NbS2, sheet, +1.5% biaxial strain in its plane
functional: DFT (r2SCAN)
vacuum work function: 5.42 eV

TiTaS2Te2, free-standing 2D crystal, at the lattice parameters of HfTaS2Te2
functional: PBEsol+SOC
vacuum work function: 4.84 eV

VNbS4, sheet, +2% uniaxial strain along a shortest lattice vector
functional: DFT (LDA)
remark: doubtful
vacuum work function: 6.16 eV

Sn2Ge2S4TeSe3, sheet, -1.6% biaxial strain in its plane
functional: DFT-PBEsol
remark: doubtful
vacuum work function: 5.40 eV

tantalum tungsten molybdenum sulfide (Ta2W2MoS10), free-standing 2D crystal
functional: hybrid DFT (HSE06)
remark: doubtful: this k-mesh is coarse for a metal
vacuum work function: 6.01 eV

Mo2ReS3Se3, free-standing 2D crystal
functional: DFT (r2SCAN)
remark: doubtful
vacuum work function: 4.20 eV

TaWMoS6, sheet
functional: rev-vdW-DF2
vacuum work function: 5.95 eV

hafnium(IV) telluride, free-standing 2D crystal
functional: DFT-PBEsol
vacuum work function: 4.77 eV

tungsten hafnium telluride (WHfTe4), free-standing 2D crystal, at the lattice parameters of WMoTe4
functional: hybrid DFT (HSE06)
remark: doubtful: this k-mesh is coarse for a metal
vacuum work function: 4.97 eV

vanadium(IV) telluride, free-standing 2D crystal, at the lattice parameters of TaTe2
functional: DFT-PBE
vacuum work function: 4.74 eV

molybdenum tantalum sulfide (MoTaS4), free-standing 2D crystal, at the lattice parameters of MoReS4
functional: DFT-PBE
vacuum work function: 5.87 eV

TaWS2Te2, free-standing 2D crystal
functional: DFT (r2SCAN)
remark: doubtful
vacuum work function: 5.65 eV

Cd2AsBr, free-standing 2D crystal
functional: DFT-PBEsol
remark: doubtful
vacuum work function: 4.76 eV

WPI, free-standing 2D crystal, -3% in-plane biaxial strain
functional: DFT-PBE
remark: doubtful
vacuum work function: 2.97 eV

Ta2SiTe2, sheet
functional: DFT-PBEsol
vacuum work function: 4.50 eV

Ti2Sn2S7Se, free-standing 2D crystal, uniaxial strain εxx = +3.2%, x ∥ shortest lattice vector
functional: optB88-vdW
vacuum work function: 6.30 eV